1. CrTiO4 (Cmmm, no. 65): SevenNet-0 (machine-learned potential) (remark: without LO-TO splitting) top optical phonon 661 cm⁻¹